Crystal	Space group	System	Method	Mean Fermi velocity [×10⁵ m/s]
Nb$_5$Se$_4$	I4/m	crystal structure from r2SCAN	r²SCAN + spin-orbit coupling	4.02